[r²SCAN] Σ29 (520)[001] symmetric tilt grain boundary in fcc Ir: nearest-neighbor Ir-Ir distance (shortest) = 2.37 Å